First-principles data

- ordered Sr₃.₅Ca₀.₅IrO₆ (space group R32, No. 155), 193Ir Mössbauer parameters: DFT-r2SCAN Ir quadrupole splitting -4.61 mm/s, principal EFG component Vzz at the Ir site -28.7 ×10²¹ V/m², ηQ(Ir) 0.50
- Y₂AgAuS₄ (space group P-6m2, No. 187), 197Au Mössbauer parameters: r²SCAN+rVV10 Au quadrupole splitting -5.12 mm/s, principal EFG component Vzz at the Au site -48.3 ×10²¹ V/m², ηQ(Au) 0.00
- YNiIr2Al4 (space group R-3m), 193Ir Mössbauer spectrum: DFT-r2SCAN Ir quadrupole splitting 0.04 mm/s
- Nb₃RuIr₂ (space group Cmmm, No. 65), 193Ir Mössbauer parameters: DFT-r2SCAN Ir quadrupole splitting 1.43 mm/s, principal EFG component Vzz at the Ir site 9.24 ×10²¹ V/m², ηQ(Ir) 0.00
- LaIrGe₂ (space group Immm, No. 71), 193Ir Mössbauer parameters: DFT-r2SCAN Ir quadrupole splitting -2.88 mm/s, principal EFG component Vzz at the Ir site -16.5 ×10²¹ V/m², ηQ(Ir) 0.93
- Ba₆RhAu₂ (space group Pnnm, No. 58), 197Au Mössbauer parameters: DFT-r2SCAN Au quadrupole splitting 0.58 mm/s, principal EFG component Vzz at the Au site 5.49 ×10²¹ V/m², ηQ(Au) 0.02
- ScAg₂Au (space group Pmmn, No. 59), 197Au Mössbauer parameters: DFT-r2SCAN Au quadrupole splitting -1.49 mm/s, principal EFG component Vzz at the Au site -13.9 ×10²¹ V/m², ηQ(Au) 0.28
- TaRhAuZn (space group P4mm, No. 99), 197Au Mössbauer parameters: DFT-r2SCAN Au quadrupole splitting -0.91 mm/s, principal EFG component Vzz at the Au site -8.57 ×10²¹ V/m², ηQ(Au) 0.00
- Ba₃Au₂ (space group P-3m1, No. 164), 197Au Mössbauer parameters: DFT-r2SCAN Au quadrupole splitting -0.10 mm/s, principal EFG component Vzz at the Au site -0.97 ×10²¹ V/m², ηQ(Au) 0.00
- Rb₂CuAuBr₆ (space group I4/mmm, No. 139), 197Au Mössbauer parameters: r²SCAN+rVV10 Au quadrupole splitting 0.08 mm/s, principal EFG component Vzz at the Au site 0.80 ×10²¹ V/m², ηQ(Au) 0.00
- KAg₂IrCl₆ (space group R-3, No. 148), 193Ir Mössbauer parameters: r²SCAN+rVV10 Ir quadrupole splitting 0.07 mm/s, principal EFG component Vzz at the Ir site 0.43 ×10²¹ V/m², ηQ(Ir) 0.00
- Hf2AuC (space group Cmcm), 197Au Mössbauer spectrum: DFT-r2SCAN Au quadrupole splitting 2.66 mm/s, principal EFG component Vzz at the Au site 25.1 ×10²¹ V/m², ηQ(Au) 0.13
- YAuSi₂ (space group Cmcm, No. 63), 197Au Mössbauer parameters: DFT-r2SCAN Au quadrupole splitting -1.00 mm/s, principal EFG component Vzz at the Au site -8.79 ×10²¹ V/m², ηQ(Au) 0.67
- Rh₆IrGa (space group P4/mmm, No. 123), 193Ir Mössbauer parameters: DFT-r2SCAN Ir quadrupole splitting -0.05 mm/s
- Ba₂AuGa₅ (space group Cmcm, No. 63), 197Au Mössbauer parameters: DFT-r2SCAN Au quadrupole splitting 5.58 mm/s, principal EFG component Vzz at the Au site 51.0 ×10²¹ V/m², ηQ(Au) 0.44
- CaYIrGa (space group Amm2, No. 38), 193Ir Mössbauer parameters: DFT-r2SCAN Ir quadrupole splitting 3.39 mm/s, principal EFG component Vzz at the Ir site 21.6 ×10²¹ V/m², ηQ(Ir) 0.30
- Pt₆AuAl (space group P4/mmm, No. 123), 197Au Mössbauer parameters: DFT-r2SCAN Au quadrupole splitting 0.31 mm/s, principal EFG component Vzz at the Au site 2.88 ×10²¹ V/m², ηQ(Au) 0.00
- Pd₃Cu₄Au₂ (space group C2/m, No. 12), 197Au Mössbauer parameters: DFT-r2SCAN Au quadrupole splitting 0.95 mm/s, principal EFG component Vzz at the Au site 8.93 ×10²¹ V/m², ηQ(Au) 0.15
- La₂IrAgAu (space group P4/nmm, No. 129), 197Au Mössbauer parameters: DFT-r2SCAN Au quadrupole splitting -2.09 mm/s, principal EFG component Vzz at the Au site -19.7 ×10²¹ V/m², ηQ(Au) 0.00
- ThCr2Si2-type HoIr₂Si₂, 193Ir Mössbauer parameters: DFT-r2SCAN Ir quadrupole splitting -0.39 mm/s, principal EFG component Vzz at the Ir site -2.54 ×10²¹ V/m², ηQ(Ir) 0.00
- K₄NaAuP₂ (space group P6₃/mmc, No. 194), 197Au Mössbauer parameters: r²SCAN+rVV10 Au quadrupole splitting -6.45 mm/s, principal EFG component Vzz at the Au site -60.9 ×10²¹ V/m², ηQ(Au) 0.00
- La₂AuAlSe₅ (space group Cmc2₁, No. 36), 197Au Mössbauer parameters: r²SCAN+rVV10 Au quadrupole splitting 3.90 mm/s, principal EFG component Vzz at the Au site 36.2 ×10²¹ V/m², ηQ(Au) 0.31
- AuZn₂ (space group Pnma, No. 62), 197Au Mössbauer parameters: DFT-r2SCAN Au quadrupole splitting 0.88 mm/s, principal EFG component Vzz at the Au site 8.24 ×10²¹ V/m², ηQ(Au) 0.16
- LaIr₂Zn₄ (space group P4₂/mnm, No. 136), 193Ir Mössbauer parameters: DFT-r2SCAN Ir quadrupole splitting -4.64 mm/s, principal EFG component Vzz at the Ir site -27.0 ×10²¹ V/m², ηQ(Ir) 0.86
- MnPd₂Au (space group P4/mmm, No. 123), 197Au Mössbauer parameters: DFT-r2SCAN Au quadrupole splitting -0.91 mm/s, principal EFG component Vzz at the Au site -8.54 ×10²¹ V/m², ηQ(Au) 0.00
- La₂PdPtAu (space group P2₁/m, No. 11), 197Au Mössbauer parameters: DFT-r2SCAN Au quadrupole splitting -2.46 mm/s, principal EFG component Vzz at the Au site -22.5 ×10²¹ V/m², ηQ(Au) 0.44
- Co₂IrNb₄Se₁₂ (space group C2/m, No. 12), 193Ir Mössbauer parameters: r²SCAN+rVV10 Ir quadrupole splitting 4.94 mm/s, principal EFG component Vzz at the Ir site 30.7 ×10²¹ V/m², ηQ(Ir) 0.53
- AuNb4Te8 (space group R-3m), 197Au Mössbauer spectrum: r²SCAN+rVV10 Au quadrupole splitting -0.17 mm/s, principal EFG component Vzz at the Au site -1.60 ×10²¹ V/m², ηQ(Au) 0.00
- Y₂RhIrZn (space group Imm2, No. 44), 193Ir Mössbauer parameters: DFT-r2SCAN Ir quadrupole splitting -5.72 mm/s, principal EFG component Vzz at the Ir site -33.7 ×10²¹ V/m², ηQ(Ir) 0.80
- Ba3Au2Zn2 (space group Immm), 197Au Mössbauer spectrum: DFT-r2SCAN Au quadrupole splitting 2.40 mm/s, principal EFG component Vzz at the Au site 22.4 ×10²¹ V/m², ηQ(Au) 0.22
- Ir₂AuBe₃ (space group P4/mmm, No. 123), 197Au Mössbauer parameters: DFT-r2SCAN Au quadrupole splitting -2.46 mm/s, principal EFG component Vzz at the Au site -23.2 ×10²¹ V/m², ηQ(Au) 0.00
- Pd₄Pt₄Au (space group I4/mmm, No. 139), 197Au Mössbauer parameters: DFT-r2SCAN Au quadrupole splitting -0.14 mm/s, principal EFG component Vzz at the Au site -1.32 ×10²¹ V/m², ηQ(Au) 0.00